DFT results

Q: What does rVV10 give for WMo₂VSe₈ (tungsten molybdenum vanadium selenide) in No. 187?
A: The net magnetic moment is 0.1 μB/atom.

Task: estimate the r2SCAN+D3(BJ) result for B₈N₅P₃ in No. 156.
Answer: volume 10 Å³/atom

Task: estimate the SevenNet-l3i5 (machine-learned potential) result for a two-dimensional structure of NbMoS₃Se (in-plane strain: +1%, biaxial).
Answer: energy relative to the unstrained cell 2.473 meV/atom and mean in-plane stress, positive in tension 1.249 N/m

Task: estimate the HSE06 hybrid DFT result for a two-dimensional structure of SnHfSSe₃.
Answer: ionization energy 6.5 eV

In the lab, Al (cubic, Fm-3m) shows a Debye temperature of 420 K.
Task: estimate the r2SCAN meta-GGA result for hcp Al in No. 194.
Answer: elastic Debye temperature 445.3 K

Task: estimate the revPBE+D3 result for Al4PSb3 in Pmm2 (+2% biaxial strain in the (001) plane, other dimensions held).
Answer: mean electron effective mass 0.17 m_e

Q: What does SevenNet-l3i5 (machine-learned potential) give for IrCo₃ intermetallic in No. 65 (biaxially strained by +3% in the (001) plane, cell otherwise fixed)?
A: The energy relative to the unstrained cell is 33.07 meV/atom and the mean in-plane stress, positive in tension is 13.32 GPa.

Q: What does CHGNet 0.3.0 (machine-learned potential) give for LiMoP₂O₈ in No. 14 (-1.5% [100] uniaxial strain)?
A: The energy relative to the unstrained cell is 0.669 meV/atom and the uniaxial stress, positive in tension is -1.056 GPa.

Task: estimate the PET-OMat-S (machine-learned potential) result for ZnGa₂As₂ (zinc gallium arsenide) in No. 65.
Answer: formation energy 0.1 eV/atom

Task: estimate the PBE+D3(BJ) result for SrCa2MgPb2 in Pmn21 (remark: doubtful: it includes the strain energy of another functional's geometry).
Answer: formation energy -0.4 eV/atom

Task: estimate the DFT-LDA result for ScInN₂ (scandium indium nitride) in No. 166 (remark: doubtful: it includes the strain energy of another functional's geometry).
Answer: formation energy -1.4 eV/atom

Task: estimate the GGA-PBE result for In2GaNAs2 in P3m1 (at 4.5 GPa).
Answer: volume 22 Å³/atom

Q: What does GW (G₀W₀@PBE) give for Ga₂AlP₂As in No. 156?
A: The calculated band gap is 2.0 eV.

Q: What does GGA-PBEsol give for YLuO₃ (yttrium lutetium oxide) in No. 164 (biaxially strained by +1% in the (0001) plane, cell otherwise fixed)?
A: The mean in-plane stress, positive in tension is 4.103 GPa.

Q: What does rev-vdW-DF2 give for Zn3GeO4 in R3m (-1% biaxial strain in the (0001) plane)?
A: The energy relative to the unstrained cell is 1.749 meV/atom and the mean in-plane stress, positive in tension is -2.086 GPa.

Task: estimate the GGA-PBEsol result for TiNbCo₆ intermetallic in No. 123 (-2% [001] uniaxial strain).
Answer: volume 11 Å³/atom